Task: estimate the one-shot HSE06 on r²SCAN+rVV10 orbitals and geometries result for a polar o-phase (Pca21) ZrO₂ (001) film with 6 layers of metal ions and vacuum on both sides ([001] polar axis, 1×2 in-plane cell, 3 OH⁻ per 53 Å² cell bound to the positive side, each balanced by one H⁺ bound to the negative side) (remark: not checked against measurements; sensitive to the arrangement of H; the k-mesh can miss a band edge).
Answer: surface ionization energy at the positive end of the polarization 7.75 eV, ionisation potential at the negatively polarised face 7.24 eV, electron affinity of the positive polar surface 2.41 eV, χ (P⁻ surface) 1.89 eV and calculated electronic band gap (counting any surface states) 5.3 eV

Q: What does one-shot HSE06 on r²SCAN+rVV10 orbitals and geometries give for a polar o-phase (Pca21) Hf₀.₅Zr₀.₅O₂ (011) film with 8 layers of metal ions and vacuum on both sides (polar c axis, alternating Hf/Zr planes, 2 × (O → 2 F) per 37 Å² surface cell on each side) (remark: not checked against measurements; the k-mesh can miss a band edge)?
A: The surface ionization energy at the positive end of the polarization is 8.97 eV, the ionisation potential at the negatively polarised face is 10.63 eV, the electron affinity of the positive polar surface is 4.32 eV, the χ (P⁻ surface) is 5.98 eV and the calculated electronic band gap (counting any surface states) is 4.7 eV.

Task: estimate the r²SCAN+rVV10 result for an isolated slab with 5 metal-atom layers built from bulk P21/c HfO₂ in the (1̄11) orientation (44 Å² surface cell, 1 × (one O swapped for 2 Cl) on each of the top and bottom faces) (remark: the same calculation in HSE06 missed its lab check; the k-mesh can miss a band edge).
Answer: ionization energy from the bulk VBM averaged over both surfaces 8.05 eV